Simulation summary

Calculations on adsorbed MoOCl$_{4}$ on bare W(110) (coverage 0.88 per nm², reacted: split into MoCl2 (on W), O (on W) and 2 × Cl (on W), 1 Mo-O and 2 Mo-Cl bonds opened) with r²SCAN+rVV10 yield a shortest adsorbate–surface Mo–W distance of 2.44 Å, a shortest adsorbate–surface Cl–W distance of 2.46 Å and a shortest adsorbate–surface O–W distance of 2.03 Å.